Computed values

compound; case; functional; remark; initial-state oxygen 1s core-electron binding energy minus its mean value in the film without defects [eV]; defect-induced initial-state shift in the O 1s binding energy of the same atom [eV]
Ga-Zn-O in the amorphous phase (Ga:Zn at. ratio 1:2); "O atom (bonded to 1 Ga and 2 Zn; 3.83 Å from the defect) at interstitial H (charge -1; as a hydroxyl; nearest metals Ga at 2.4 Å, Ga at 2.5 Å, Zn at 2.8 Å, Ga at 2.8 Å and Zn at 3.3 Å)"; r²SCAN; "not checked against measurements; a learned potential made the glass; it may ionize in a larger cell; metals trap two of the electrons, and in HSE06 such forms are almost never as stable as charge +1; includes a lasting rearrangement of the glass; without the cell's charged background, about 0.2 eV higher per unit of positive charge; with the core hole its sign may differ"; -0.27; -0.13
a-InGaZnO (In:Ga:Zn = 3:2:1); "O atom (bonded to 3 In and 1 Zn; 3.16 Å from the defect) at interstitial H (charge -1; as H on metal; nearest metals In at 1.8 Å, Zn at 2.1 Å, Ga at 2.7 Å, Zn at 3.1 Å and Ga at 3.5 Å)"; r²SCAN; "not checked against measurements; a learned potential made the glass; usually not the lowest form at this charge; without the cell's charged background, about 0.2 eV higher per unit of positive charge; with the core hole its sign may differ"; -0.33; -0.08
amorphous Ga2O3; "O atom (bonded to 3 Ga; 3.02 Å from the defect) at an O vacancy holding one H (charge +1; as H on metal; the missing O was bonded to 3 Ga; nearest metals Ga at 1.9 Å, Ga at 2.0 Å, Ga at 2.4 Å, Ga at 2.8 Å and Ga at 3.6 Å)"; r²SCAN; "not checked against measurements; a learned potential made the glass; without the cell's charged background, about 0.2 eV higher per unit of positive charge; with the core hole its sign may differ"; 0.09; 0.18
Ga-Zn-O in the amorphous phase (Ga:Zn at. ratio 1:1); "O atom (bonded to 2 Ga and 1 Zn; 3.10 Å from the defect) at an O vacancy (charge +2; the missing O was bonded to 2 Ga and 2 Zn; nearest metals Ga at 1.8 Å, Ga at 2.0 Å, Zn at 2.1 Å, Zn at 2.6 Å and Zn at 3.4 Å)"; r²SCAN; "not checked against measurements; a learned potential made the glass; without the cell's charged background, about 0.2 eV higher per unit of positive charge; with the core hole its sign may differ"; 0.38; 0.24
Ga-Zn-O in the amorphous phase (Ga:Zn at. ratio 1:5); "O atom (bonded to 2 Ga and 1 Zn; 3.52 Å from the defect) at an O vacancy holding one H (charge +1; as H on metal; the missing O was bonded to 1 Ga and 3 Zn; nearest metals Ga at 1.8 Å, Zn at 2.1 Å, Zn at 2.6 Å, Zn at 2.8 Å and Ga at 3.2 Å)"; r²SCAN; "not checked against measurements; a learned potential made the glass; without the cell's charged background, about 0.2 eV higher per unit of positive charge; with the core hole its sign may differ"; 0.13; 0.04
a-InGaZnO (In:Ga:Zn = 5:1:6); "O atom (neighbours Ga at 2.07 Å (which has 4 O), In at 2.16 Å (4 O), In at 2.18 Å (5 O), Zn at 2.18 Å (5 O); 2.15 Å from the defect) at an O vacancy (charge 0; the missing O was bonded to 2 In and 1 Ga; nearest metals In at 1.6 Å, Ga at 1.7 Å, In at 2.4 Å, Zn at 3.3 Å and In at 3.6 Å)"; r²SCAN; "not checked against measurements; a learned potential made the glass; it may ionize in a larger cell; with the core hole its sign may differ"; 0.72; 0.74
a-InGaZnO (In:Ga:Zn = 1:1:4); "O atom (bonded to 4 Zn; 2.79 Å from the defect) at an O vacancy with one H 2.1 Å away (charge -1; as H on metal; the missing O was bonded to 1 Ga and 2 Zn; the metals nearest to the vacant site are Ga at 1.5 Å, Zn at 1.6 Å, Zn at 1.9 Å, Ga at 3.3 Å and Zn at 3.4 Å)"; r²SCAN; "not checked against measurements; a learned potential made the glass; it may ionize in a larger cell; metals trap two of the electrons, and in HSE06 such forms are almost never as stable as charge +1; without the cell's charged background, about 0.2 eV higher per unit of positive charge; with the core hole its sign may differ"; -0.51; -0.05
a-InGaZnO (In:Ga:Zn = 1:4:1); "O atom (bonded to 1 In and 2 Ga; 3.85 Å from the defect) at an O vacancy with one H 2.0 Å away (charge -1; as H on metal; the missing O was bonded to 1 In and 2 Ga; the metals nearest to the vacant site are Ga at 1.5 Å, In at 1.6 Å, Ga at 2.3 Å, Ga at 3.3 Å and Zn at 3.6 Å)"; r²SCAN; "not checked against measurements; a learned potential made the glass; metals trap two of the electrons, and in HSE06 such forms are almost never as stable as charge +1; without the cell's charged background, about 0.2 eV higher per unit of positive charge; with the core hole its sign may differ"; 0.24; 0.08
In-Zn-O in the amorphous phase (In:Zn at. ratio 1:2); "O atom (bonded to 1 In and 3 Zn; 3.76 Å from the defect) (the higher in shift of 2 such) at an O vacancy (charge 0; the missing O was bonded to 1 In and 3 Zn; nearest metals Zn at 1.7 Å, In at 2.4 Å, Zn at 2.4 Å, Zn at 2.7 Å and Zn at 3.0 Å)"; r²SCAN; "not checked against measurements; a learned potential made the glass; with the core hole its sign may differ"; 0.49; 0.20
amorphous In-Ga oxide (In:Ga = 1:5); "O atom (bonded to 1 In and 2 Ga; 2.86 Å from the defect) at an O vacancy (charge +2; the missing O was bonded to 1 In and 2 Ga; nearest metals Ga at 2.2 Å, Ga at 2.4 Å, Ga at 2.8 Å, Ga at 2.8 Å and In at 2.9 Å)"; r²SCAN; "not checked against measurements; a learned potential made the glass; without the cell's charged background, about 0.2 eV higher per unit of positive charge; with the core hole its sign may differ"; -0.52; 0.34
a-InGaZnO (In:Ga:Zn = 1:2:1); "O atom (bonded to 1 In, 2 Ga and 1 Zn; to 1 In and 2 Ga without the defect; 3.71 Å from the defect) at interstitial H (charge +1; as a hydroxyl; nearest metals Zn at 2.4 Å, Ga at 2.5 Å, In at 2.7 Å, Zn at 2.8 Å and Zn at 2.9 Å)"; r²SCAN; "not checked against measurements; a learned potential made the glass; without the cell's charged background, about 0.2 eV higher per unit of positive charge; with the core hole its sign may differ"; 0.73; 0.99
amorphous In-Ga-Zn oxide (In:Ga:Zn = 3:1:1); "O atom (bonded to 4 In; to 3 In without the defect; 3.84 Å from the defect) at interstitial H (charge -1; as a hydroxyl; nearest metals Zn at 2.3 Å, In at 2.4 Å, In at 2.5 Å, In at 3.0 Å and In at 3.2 Å)"; r²SCAN; "not checked against measurements; a learned potential made the glass; it may ionize in a larger cell; metals trap two of the electrons, and in HSE06 such forms are almost never as stable as charge +1; without the cell's charged background, about 0.2 eV higher per unit of positive charge; with the core hole its sign may differ"; -0.01; -0.32
Ga-Zn-O in the amorphous phase (Ga:Zn at. ratio 2:1); "O atom (neighbours Ga at 1.86 Å (which has 4 O), Ga at 1.89 Å (4 O), Ga at 1.95 Å (3 O); 3.18 Å from the defect) at an O vacancy (charge 0; the missing O was bonded to 2 Ga and 1 Zn; nearest metals Zn at 1.6 Å, Ga at 1.7 Å, Ga at 2.4 Å, Ga at 3.1 Å and Ga at 3.2 Å)"; r²SCAN; "not checked against measurements; a learned potential made the glass; with the core hole its sign may differ"; 0.18; -0.45
In-Zn-O in the amorphous phase (In:Zn at. ratio 1:5); "O atom (bonded to 4 Zn; 3.31 Å from the defect) at an O vacancy holding two H (charge 0; as two H on metals; the missing O was bonded to 4 Zn; nearest metals Zn at 1.7 Å, Zn at 2.0 Å, Zn at 2.1 Å, Zn at 2.6 Å and In at 3.1 Å)"; r²SCAN; "not checked against measurements; a learned potential made the glass; with the core hole its sign may differ"; -0.28; 0.07
amorphous In-Ga oxide (In:Ga = 2:1); "O atom (bonded to 2 In and 1 Ga; 3.36 Å from the defect) at an O vacancy holding two H (charge 0; as two H on metals; the missing O was bonded to 2 In and 1 Ga; nearest metals Ga at 1.9 Å, In at 2.0 Å, In at 2.1 Å, In at 3.4 Å and In at 3.8 Å)"; r²SCAN; "not checked against measurements; a learned potential made the glass; the structure isn't a minimum in HSE06; includes a lasting rearrangement of the glass; with the core hole its sign may differ"; -0.47; -0.02
a-InGaZnO (In:Ga:Zn = 2:1:2); "O atom (bonded to 1 In, 1 Ga and 2 Zn; 3.02 Å from the defect) at an O vacancy (charge 0; the missing O was bonded to 2 In and 1 Ga; nearest metals In at 1.5 Å, In at 2.0 Å, Ga at 2.1 Å, Ga at 3.2 Å and Zn at 3.4 Å)"; r²SCAN; "not checked against measurements; a learned potential made the glass; with the core hole its sign may differ"; 0.37; -0.12
In-Zn-O in the amorphous phase (In:Zn at. ratio 1:3); "O atom (bonded to 1 In and 3 Zn; 2.87 Å from the defect) at interstitial H (charge -1; as H on metal; nearest metals Zn at 1.6 Å, Zn at 1.9 Å, In at 2.2 Å, Zn at 3.0 Å and Zn at 3.1 Å)"; r²SCAN; "not checked against measurements; a learned potential made the glass; usually not the lowest form at this charge; without the cell's charged background, about 0.2 eV higher per unit of positive charge; with the core hole its sign may differ"; -0.10; -0.05
In-Ga-O in the amorphous phase (In:Ga at. ratio 1:1); "O atom (bonded to 3 In; 2.88 Å from the defect) at an O vacancy holding two H (charge 0; as two H on metals; the missing O was bonded to 3 In and 1 Ga; nearest metals In at 1.9 Å, In at 2.1 Å, Ga at 2.4 Å, In at 2.5 Å and In at 3.9 Å)"; r²SCAN; "not checked against measurements; a learned potential made the glass; with the core hole its sign may differ"; 0.00; -0.18
In-Ga-O in the amorphous phase (In:Ga at. ratio 1:2); "O atom (bonded to 1 In and 2 Ga; 2.94 Å from the defect) at interstitial H (charge +1; as a hydroxyl; nearest metals In at 2.5 Å, In at 2.5 Å, In at 2.7 Å, Ga at 2.7 Å and Ga at 2.7 Å)"; r²SCAN; "not checked against measurements; a learned potential made the glass; without the cell's charged background, about 0.2 eV higher per unit of positive charge; with the core hole its sign may differ"; 0.33; -0.10
amorphous Ga-Zn oxide (Ga:Zn = 5:1); "O atom (bonded to 3 Ga; to 4 Ga without the defect; 2.64 Å from the defect) at an O vacancy holding two H (charge +2; as one H on metal and a hydroxyl; the missing O was bonded to 3 Ga; nearest metals Ga at 1.6 Å, Ga at 2.6 Å, Ga at 3.0 Å, Ga at 3.3 Å and Ga at 3.3 Å)"; r²SCAN; "not checked against measurements; a learned potential made the glass; without the cell's charged background, about 0.2 eV higher per unit of positive charge; with the core hole its sign may differ"; 0.74; -0.04
In-Zn-O in the amorphous phase (In:Zn at. ratio 5:1); "O atom (bonded to 3 In; 3.16 Å from the defect) at an O vacancy (charge +2; the missing O was bonded to 3 In; nearest metals In at 2.3 Å, In at 2.5 Å, In at 3.0 Å, In at 3.6 Å and In at 3.7 Å)"; r²SCAN; "not checked against measurements; a learned potential made the glass; includes a lasting rearrangement of the glass; without the cell's charged background, about 0.2 eV higher per unit of positive charge; with the core hole its sign may differ"; -0.60; 0.15
a-InGaZnO (In:Ga:Zn = 2:3:1); "O atom (bonded to 2 In and 2 Ga; 2.70 Å from the defect) at interstitial H (charge -1; as a hydroxyl; nearest metals Ga at 2.4 Å, Ga at 2.5 Å, In at 2.6 Å, Ga at 2.7 Å and In at 2.9 Å)"; r²SCAN; "not checked against measurements; a learned potential made the glass; it may ionize in a larger cell; metals trap two of the electrons, and in HSE06 such forms are almost never as stable as charge +1; without the cell's charged background, about 0.2 eV higher per unit of positive charge; with the core hole its sign may differ"; 0.47; -0.21
amorphous In-Ga-Zn oxide (In:Ga:Zn = 1:1:2); "O atom (bonded to 1 In and 2 Ga; 2.95 Å from the defect) at two interstitial H from a split H2 (charge 0; as one H on metal and a hydroxyl; the metals nearest to either H are Zn at 1.6 Å, Zn at 2.5 Å, In at 2.6 Å, In at 2.6 Å and In at 2.8 Å)"; r²SCAN; "not checked against measurements; a learned potential made the glass; with the core hole its sign may differ"; -0.28; 0.14
In-Zn-O in the amorphous phase (In:Zn at. ratio 1:1); "O atom (bonded to 3 In; 2.53 Å from the defect) at an O vacancy (charge +2; the missing O was bonded to 2 In and 2 Zn; nearest metals Zn at 2.1 Å, Zn at 2.2 Å, In at 2.3 Å, In at 2.8 Å and In at 3.3 Å)"; r²SCAN; "not checked against measurements; a learned potential made the glass; without the cell's charged background, about 0.2 eV higher per unit of positive charge; with the core hole its sign may differ"; -0.01; 0.45